Computed values

Ti3SIBr6 in P3m1 / r2SCAN+U+rVV10 / Ti spin moment magnitude (with SOC): 0.85 Bohr magnetons / total spin moment (SOC included): 3.00 μB per formula unit
AuCs4Br3 in Cmmm / r2SCAN+rVV10 / volume per atom: 46.7 Å3/atom